We ran DFT (PBE) on Ag₅CdSn₂ (Pmm2, no. 25) (remark: doubtful: it includes the strain energy of another functional's geometry) and found that its formation energy is 0.01 eV/atom.
When InGaSe2 (R3m) is calculated with r²SCAN+D3(BJ), the lowest optical phonon at the zone centre (negative if imaginary) is 55.17 cm⁻¹.
When NbS₂Se₂W (P3m1, no. 156) ((0001) in-plane biaxial strain of -0.8%) is calculated with PBE+D3(BJ), the density of states within about 0.2 eV of the Fermi level is 0.457 states/eV per atom, the energy relative to the unstrained cell is 2.019 meV/atom and the mean in-plane stress, positive in tension is -1.960 GPa.
When C₂TiV (R-3m, no. 166) ((11-20) in-plane biaxial strain of -2%) is calculated with PET-OMAD-S (machine-learned potential), the volume is 9.0 Å³/atom.
When rock-salt InN (Fm-3m) (started as Pmmn) is calculated with DFT (PBEsol) (remark: doubtful: it includes the strain energy of another functional's geometry), the energy relative to the zinc blende structure is 157.0 meV/atom.
When Zn3InAlO6 (R3m) (-1% uniaxial strain along [0001]) is calculated with PET-MAD-S 1.6 (machine-learned potential), the energy relative to the unstrained cell is 0.734 meV/atom and the uniaxial stress, positive in tension is -2.061 GPa.
We ran DFT (PBEsol) on MgO₆Zn₅ (P3m1, no. 156) (uniaxial strain ∥ [1-100]: +3%) and found that its lattice constant a is 3.310 Å, its lattice constant c is 15.44 Å, its density is 5.180 g/cm³, its mean distance to the nearest neighbour is 1.979 Å, its shortest distance from Mg to its first shell of neighbours is 1.968 Å and its longest distance from Mg to its first shell of neighbours is 1.988 Å.
We ran MACE-MPA-0+D3(BJ) (machine-learned potential) on Al₂CdO₆Zn₂ (R3m, no. 160) (remark: without LO-TO splitting) and found that its highest zone-center phonon is 673 cm-1.
When Zr2TiMoSi8 (P2) is calculated with DFT (PBEsol) (remark: doubtful: it includes the strain energy of another functional's geometry), the formation energy is -0.62 eV/atom.
When ordered Mg₀.₁₂₅Hg₀.₃₇₅Zn₀.₅S (Pm, no. 6) (uniaxial strain ∥ [100]: +2.25%) is calculated with PBE0@PBE, the calculated band gap is 2.41 eV.
We ran DFT (PBE) on a nanosheet of tungsten disulfide (biaxial in-plane strain ε = +4.8%) and found that its calculated smallest direct gap is 1.385 eV.
When Cd₃Cu (Pm-3m, no. 221) is calculated with PET-OMat-S (machine-learned potential), the formation energy is 0.09 eV/atom.
When GaSc3O6 (R3) is calculated with DFT (PBE), the density is 4.343 g/cm³, the mean distance to the nearest neighbour is 2.029 Å, the lattice constant a is 5.297 Å, the lattice constant c is 14.19 Å and the mean distance from the Sc site to its 6 nearest neighbours is 2.141 Å.
We ran PET-OMat-S (machine-learned potential) on Co₂FeNi (R-3m, no. 166) and found that its elastic constant C44 is 40.83 GPa, its Poisson's ratio (Hill average) is 0.328, its longitudinal speed of sound in a polycrystal is 4.971 km/s, its transverse speed of sound in a polycrystal is 2.514 km/s and its elastic Debye temperature is 377.0 K.
When IrNi₂ (I4/mcm, no. 140) is calculated with revPBE, the magnetic moment is 0.32 μB/atom.
We ran PBEsol+D3(BJ) on Bi2Te2S (R-3m) (+2.4% biaxial strain in the (0001) plane) (remark: without LO-TO splitting) and found that its highest zone-center phonon is 194 cm-1.